Computed values

| Crystal | Symmetry | Functional | Result | measured |
|---|---|---|---|---|
| rhombohedral Mg₃GeO₅ | R3̄m, #166 | r2SCAN | D_calc 4.19 g/cm3; energy relative to competing phases 1 meV per atom | - |
| Au2AlP3S12 | P-42m | rev-vdW-DF2 | D_calc 3.05 g/cm3; energy relative to competing phases 33 meV per atom | - |
| orthorhombic PdInF₅ | C222₁, #20 | r2SCAN | D_calc 5.33 g/cm3; energy relative to competing phases 41 meV per atom; E_coh 3.72 eV per atom | - |
| monoclinic Cu₂SnPS₄F | P2, #3 | r2SCAN+rVV10 | D_calc 4.13 g/cm3; energy relative to competing phases 70 meV per atom; E_coh 3.84 eV per atom | - |
| cubic germanium(II) sulfide (GeS) | P2₁3, #198 | r2SCAN | D_calc 3.75 g/cm3; E_coh 3.64 eV per atom | GeS (Pnma): cohesive energy 715 kJ/mol (heats of formation); GeS (amorphous): density 3.31 g/cm³ (red-brown form, specific gravity) |
| tetragonal OsVO₄ | I4₁md, #109 | r2SCAN+U | D_calc 8.16 g/cm3; energy relative to competing phases -20 meV per atom | - |
| Fe8NiRh7 | Pm-3m | r2SCAN | D_calc 9.63 g/cm3; energy relative to competing phases 33 meV per atom; E_coh 5.19 eV per atom; N(EF) 0.98 per eV per atom | - |
| MnZnGa | P4/nmm | r2SCAN | D_calc 6.80 g/cm3; E_coh 2.56 eV per atom; N(EF) 0.424 per eV per atom | - |